Within r2SCAN+rVV10, tetragonal InBi (indium bismuthide) in P4/nmm is found to have a density of 8.82 g/cm³, an energy above competing phases of 12 meV/atom, a cohesive energy of 2.62 eV/atom and a states at Fermi level of 0.23 per eV per atom.
trigonal Ca₂BaO₃ in P3̄m1 was studied in HSE, where its calculated band gap equals 3.85 eV.
The (100) surface of NbTe4 in P4/mcc was studied in the study of adsorption in HSE06+D4 (starting from r2SCAN's structures), where its adsorption energy of H by HSE06+D4 equals 0.16 eV, its adsorption energy of N by HSE06+D4 equals 2.29 eV and its adsorption energy of H less that of N by HSE06+D4 equals -2.12 eV.
Within r2SCAN+rVV10, triclinic Ga₃WN₂₀O₅₆ in P1 is found to have a volume of 12.2 Å³/atom.
Within r²SCAN, an orthorhombic PbIn₆Ni₃(001) slab in Pmmn (no spin) is found to have a surface energy of 0.55 J/m2.
hexagonal Cr₁₂P₇ in P6̄ (no spin) was studied in r2SCAN+rVV10, where its volume equals 11.4 Å³/atom.
a triclinic SbPO₂F₆(010) slab in P1̄ was studied in r2SCAN+rVV10, where its surface energy equals 0.13 J/m2.
an orthorhombic Pd₂IrBa₆(101) slab in Pnnm was studied in r²SCAN, where its adsorption energy of H by r2SCAN equals -0.581 eV, its adsorption energy of CO by r2SCAN equals -1.68 eV and its adsorption energy of H less that of CO by r2SCAN equals 1.10 eV.
an orthorhombic InNiMg(012) slab in Fddd (no spin) was studied in r²SCAN, where its work function equals 3.89 eV.
Within r2SCAN+rVV10, rhombohedral TbLiS₂ in R3̄m is found to have an energy of formation of -2.13 eV/atom.
tetragonal CrHg₁₅Cu₃₂O₆₄ in I4̄ was studied in r2SCAN+U (remark: the magnetic order is undecided), where its net moment equals 0.03 μB/atom.
Within HSE, tetragonal RuMgLaBaO₆ in I4̄ is found to have a calculated least direct gap of 2.60 eV.
Within r2SCAN+rVV10, ZrIrSi in Pnma is found to have a bulk modulus of 220 GPa.
rhombohedral Na₄Ge₂Si₃O₁₂ in R3̄c was studied in r²SCAN, where its net moment equals 0.00 μB/atom.
a hexagonal Zn₃Pd₂Ba(112̄1) slab in P6/mmm was studied in r²SCAN (remark: on (11−21), S next to Ba and Zn, H to Ba, Pd and Zn), where its energy of H2S's fragments side by side in r2SCAN equals -1.39 eV.
Within HSE, monoclinic SiBr₂Cl₂ (dibromodichlorosilane) in C2/c is found to have a calculated least direct gap of 5.94 eV and a calculated band gap with spin-orbit coupling of 5.74 eV.